First-principles data

Formula & Symmetry & System & Method & Remark & Result \\
\hline
ErFe2B2 & I4/mmm & (100) surface, 3.6 Å film & PBEsol+SOC & - & DOS within ~0.2 eV of EF 1.759 states/eV per atom; maximum spin magnetic moment on a single atom 2.264 μ_B; maximum absolute local orbital moment 3.324 μ_B \\
hexagonal Ga6ScY2 & P6/mmm & - & LDA & - & DOS within ~0.2 eV of EF 0.475 states/eV per atom \\
SnCaBa & - & thin film exposing the (001) face, ca. 10 Å thick, outermost barium exchanged for palladium & PBEsol & - & DOS within ~0.2 eV of EF 0.577 states/eV per atom \\
tetragonal Zn4Ag & I4/mmm & (001) facet, 9.6-Å-thick slab & HSE06 & doubtful & DOS within ~0.2 eV of EF 0.321 states/eV per atom \\